Relaxed structures from a DFT study of these cases:
- atomic B on the Nb(110) surface; 1.6 B atoms/nm²
- subsurface interstitial B under the Nb(110) surface; 1.6 B atoms/nm²
- inward diffusion of B at the Nb(110) surface; 1.6 B atoms/nm²
- outward diffusion of B at the Nb(110) surface; 1.6 B atoms/nm²
- the transition state for diffusion of B into the Nb(110) surface; 1.6 B atoms/nm²

They can include metastable forms, forms that only their symmetry keeps from distorting, and reference structures, such as a clean host or a free molecule. Many lattices were held, and may come from another functional. Learned potentials proposed many of the starting structures, and made any amorphous part.

A slab (1 B and 48 Nb atoms), relaxed in rev-vdW-DF2 with the first 16 atoms held:
49
Lattice="8.0564 0 0 -2.6855 7.5957 0 0 0 25.1" pbc="T T F"
Nb 4.028 0 5.5
Nb 6.714 0.949 5.5
Nb 1.343 1.899 5.5
Nb 4.028 2.848 5.5
Nb -1.343 3.798 5.5
Nb 1.343 4.747 5.5
Nb 4.028 5.697 5.5
Nb -1.343 6.646 5.5
Nb 0 0 7.826
Nb 2.686 0.949 7.826
Nb 5.371 1.899 7.826
Nb 0 2.848 7.826
Nb 2.686 3.798 7.826
Nb 5.371 4.747 7.826
Nb 0 5.697 7.826
Nb 2.686 6.646 7.826
Nb 6.715 0.95 10.149
Nb 1.346 1.901 10.149
Nb 4.033 2.847 10.148
Nb -1.34 3.8 10.149
Nb 1.344 4.748 10.144
Nb 4.029 5.696 10.149
Nb -1.344 6.649 10.148
Nb 1.343 7.594 10.149
Nb 8.047 0.012 12.486
Nb 2.69 0.951 12.472
Nb 5.391 1.891 12.486
Nb 0.023 2.876 12.498
Nb 2.687 3.802 12.464
Nb 5.376 4.749 12.472
Nb 0.009 5.696 12.464
Nb 2.672 6.622 12.498
Nb 4.113 2.795 14.736
Nb -1.413 6.703 14.736
Nb 6.721 0.951 14.844
Nb 1.36 1.929 14.812
Nb -1.312 3.819 14.812
Nb 4.013 5.68 14.812
Nb 1.34 7.57 14.812
Nb 1.35 4.749 14.901
Nb 7.997 0.049 17.111
Nb 2.694 0.951 17.053
Nb 5.447 1.853 17.11
Nb 0.048 2.905 17.091
Nb 3.048 3.549 17.101
Nb 5.38 4.749 17.054
Nb -0.346 5.949 17.1
Nb 2.655 6.592 17.091
B 1.351 4.749 17.509

A slab (1 B and 48 Nb atoms), relaxed in rev-vdW-DF2 with the first 16 atoms held:
49
Lattice="8.0564 0 0 -2.6855 7.5957 0 0 0 25.1" pbc="T T F"
Nb 4.028 0 5.5
Nb 6.714 0.949 5.5
Nb 1.343 1.899 5.5
Nb 4.028 2.848 5.5
Nb -1.343 3.798 5.5
Nb 1.343 4.747 5.5
Nb 4.028 5.697 5.5
Nb -1.343 6.646 5.5
Nb 0 0 7.826
Nb 2.686 0.949 7.826
Nb 5.371 1.899 7.826
Nb 0 2.848 7.826
Nb 2.686 3.798 7.826
Nb 5.371 4.747 7.826
Nb 0 5.697 7.826
Nb 2.686 6.646 7.826
Nb 4.029 0.002 10.15
Nb 4.04 2.843 10.125
Nb -1.341 3.8 10.149
Nb 1.333 4.757 10.125
Nb 6.731 0.94 10.162
Nb 1.361 1.925 10.163
Nb 4.012 5.675 10.163
Nb -1.358 6.66 10.162
Nb 5.438 1.86 12.421
Nb -0.059 5.747 12.421
Nb 0.004 0.006 12.523
Nb 2.699 0.973 12.489
Nb 0.017 2.869 12.489
Nb 2.689 3.804 12.536
Nb 5.362 4.738 12.489
Nb 2.68 6.635 12.489
B 2.692 3.807 14.81
Nb 4.035 0.009 14.865
Nb 6.783 0.915 14.856
Nb 1.388 1.962 14.852
Nb 4.4 2.599 14.85
Nb -1.337 3.807 14.865
Nb 0.984 5.014 14.851
Nb 3.996 5.651 14.851
Nb -1.398 6.7 14.856
Nb 0.007 0.012 17.115
Nb 2.7 0.986 17.134
Nb 0.029 2.873 17.134
Nb 2.694 3.808 17.065
Nb 5.354 4.741 17.133
Nb 2.686 6.63 17.133
Nb 5.459 1.855 17.237
Nb -0.072 5.766 17.236

A slab (1 B and 48 Nb atoms), relaxed in rev-vdW-DF2 with the first 16 atoms held:
49
Lattice="8.0564 0 0 -2.6855 7.5957 0 0 0 25.1" pbc="T T F"
Nb 4.028 0 5.5
Nb 6.714 0.949 5.5
Nb 1.343 1.899 5.5
Nb 4.028 2.848 5.5
Nb -1.343 3.798 5.5
Nb 1.343 4.747 5.5
Nb 4.028 5.697 5.5
Nb -1.343 6.646 5.5
Nb 0 0 7.826
Nb 2.686 0.949 7.826
Nb 5.371 1.899 7.826
Nb 0 2.848 7.826
Nb 2.686 3.798 7.826
Nb 5.371 4.747 7.826
Nb 0 5.697 7.826
Nb 2.686 6.646 7.826
Nb 4.025 2.836 10.139
Nb 1.332 4.74 10.139
Nb 4.031 5.701 10.137
Nb 6.726 0.958 10.16
Nb 1.339 1.894 10.178
Nb 6.707 3.804 10.159
Nb -1.339 6.66 10.16
Nb 1.351 7.592 10.159
Nb 2.673 3.78 12.436
Nb 5.402 4.739 12.422
Nb 2.667 6.672 12.422
Nb 0.002 0.003 12.524
Nb 2.677 0.938 12.52
Nb 5.372 1.906 12.471
Nb -0.008 2.836 12.52
Nb 0.006 5.7 12.47
Nb 3.93 5.558 14.603
Nb 4.072 0.014 14.823
Nb 4.065 2.813 14.809
Nb -1.344 3.843 14.823
Nb 1.297 4.77 14.809
Nb 6.788 0.956 14.916
Nb 1.374 1.944 14.875
Nb -1.361 6.719 14.916
B 4.786 6.768 16.204
Nb 2.825 1.051 17.136
Nb 5.449 1.911 17.099
Nb 0.049 3.014 17.136
Nb 2.731 3.862 17.094
Nb 5.344 4.761 17.073
Nb -0.015 5.775 17.099
Nb 2.708 6.625 17.073
Nb 0.302 0.428 17.637

A slab (1 B and 48 Nb atoms), relaxed in rev-vdW-DF2 with the first 16 atoms held:
49
Lattice="8.0564 0 0 -2.6855 7.5957 0 0 0 25.1" pbc="T T F"
Nb 4.028 0 5.5
Nb 6.714 0.949 5.5
Nb 1.343 1.899 5.5
Nb 4.028 2.848 5.5
Nb -1.343 3.798 5.5
Nb 1.343 4.747 5.5
Nb 4.028 5.697 5.5
Nb -1.343 6.646 5.5
Nb 0 0 7.826
Nb 2.686 0.949 7.826
Nb 5.371 1.899 7.826
Nb 0 2.848 7.826
Nb 2.686 3.798 7.826
Nb 5.371 4.747 7.826
Nb 0 5.697 7.826
Nb 2.686 6.646 7.826
Nb 4.025 0.002 10.149
Nb -1.34 3.795 10.149
Nb 4.028 5.697 10.145
Nb 6.712 0.948 10.15
Nb 1.343 1.899 10.151
Nb 4.029 2.85 10.151
Nb 1.344 4.749 10.151
Nb -1.344 6.644 10.15
Nb 2.671 0.959 12.489
Nb 5.371 1.898 12.474
Nb 0.014 2.838 12.489
Nb 2.703 3.823 12.501
Nb 5.367 4.75 12.466
Nb 0 5.696 12.474
Nb 2.689 6.643 12.466
Nb 5.353 7.57 12.5
Nb 3.951 0.054 14.738
Nb -1.265 3.742 14.738
Nb 6.703 0.922 14.816
Nb 1.342 1.898 14.848
Nb 4.038 2.876 14.816
Nb 1.365 4.766 14.815
Nb -1.365 6.626 14.816
Nb 4.028 5.697 14.905
Nb 2.617 0.996 17.113
Nb 5.369 1.899 17.057
Nb 0.067 2.799 17.113
Nb 2.726 3.855 17.096
Nb 5.723 4.498 17.1
Nb 0.001 5.695 17.057
Nb 2.334 6.895 17.1
Nb 5.332 7.539 17.095
B 4.028 5.696 17.532

A slab (1 B and 48 Nb atoms), relaxed in rev-vdW-DF2 with the first 16 atoms held:
49
Lattice="8.0564 0 0 -2.6855 7.5957 0 0 0 25.1" pbc="T T F"
Nb 4.028 0 5.5
Nb 6.714 0.949 5.5
Nb 1.343 1.899 5.5
Nb 4.028 2.848 5.5
Nb -1.343 3.798 5.5
Nb 1.343 4.747 5.5
Nb 4.028 5.697 5.5
Nb -1.343 6.646 5.5
Nb 0 0 7.826
Nb 2.686 0.949 7.826
Nb 5.371 1.899 7.826
Nb 0 2.848 7.826
Nb 2.686 3.798 7.826
Nb 5.371 4.747 7.826
Nb 0 5.697 7.826
Nb 2.686 6.646 7.826
Nb 6.68 0.903 10.123
Nb 1.386 1.881 10.093
Nb 6.682 3.832 10.093
Nb 4.04 2.86 10.156
Nb 1.347 4.753 10.17
Nb 4.02 5.691 10.197
Nb -1.336 6.661 10.156
Nb 1.34 7.586 10.197
Nb -0.159 2.624 12.209
Nb 2.705 1.015 12.532
Nb 5.296 1.919 12.514
Nb 5.426 4.787 12.532
Nb -2.641 7.532 12.514
Nb 2.678 3.859 12.567
Nb 0.06 5.71 12.567
Nb 2.713 6.685 12.585
B 0.708 3.85 13.695
Nb 4.097 0.175 14.94
Nb 6.789 1.056 14.878
Nb 1.39 2.03 14.886
Nb 4.071 2.949 14.922
Nb -1.235 3.886 14.886
Nb 4.17 5.82 14.939
Nb -1.262 6.72 14.922
Nb 1.559 5.053 15.228
Nb 0.1 0.153 17.177
Nb 2.785 1.066 17.207
Nb 5.482 2.044 17.178
Nb 0.091 2.977 17.155
Nb 5.448 4.88 17.207
Nb 2.845 6.872 17.217
Nb 2.822 3.837 17.264
Nb -0.009 5.837 17.266
